Ga<sub>2</sub>O<sub>3</sub> in the amorphous state, O atom (bonded to 3 Ga at 1.83 to 1.95 Å) (the lower in coupling of 2 such), sample 1, generated by quenching, no defect introduced by LAK on r2SCAN geometries (remark: such values missed their lab check; a learned potential made the glass) => quadrupole coupling C_Q of ¹⁷O -4.47 MHz
amorphous 1:1:2 indium-gallium-zinc oxide, Zn atom (bonded to 3 O and 1 H; to 4 O without the defect; 1.71 Å from the defect) at an O vacancy holding one H (charge -1; as H on metal; the missing O was bonded to 1 Ga and 2 Zn; nearest metals Ga at 1.8 Å, Zn at 2.0 Å, Zn at 2.6 Å, Zn at 3.2 Å and Zn at 3.7 Å) by LAK on r2SCAN geometries (remark: such values missed their lab check; a learned potential made the glass; it may ionize in a larger cell; metals trap two of the electrons, and in HSE06 such forms are almost never as stable as charge +1; includes a lasting rearrangement of the glass) => quadrupole coupling C_Q of ⁶⁷Zn -22.5 MHz
one Pt atom on free-standing monolayer 1H-TaS2 with two S vacancies, one in each face and as close as they can be by r2SCAN+rVV10 on rev-vdW-DF2 geometries (remark: not checked against measurements; leaving the opening costs more; noisy, as this method makes the sheet falsely magnetic) => barrier to pass through the sheet from where it lands 1.02 eV
Cl transfer from Al(N(CH<sub>3</sub>)<sub>2</sub>)3Cl* to the Al/Co-terminated CoAl(110) surface to give Al(N(CH<sub>3</sub>)<sub>2</sub>)3* and Cl* by optB88-vdW//rev-vdW-DF2 (remark: this method puts whole depositions too far uphill) => reaction energy (each species adsorbed separately) -0.56 eV